With r2SCAN, we obtain for SrZnV2O7 (strontium zinc vanadium oxide) (space group P2_1/c, no. 14) a Zn 3d orbital occupancy per atom of 9.9, a VBM-referenced center of mass of the occupied Zn 3d partial DOS of -4.12 eV, a V 3d orbital occupancy per atom of 2.9, a VBM-referenced center of mass of the occupied V 3d partial DOS of -3.17 eV, an O 2p orbital occupancy per atom of 4.9 and a VBM-referenced center of mass of the occupied O 2p partial DOS of -2.22 eV.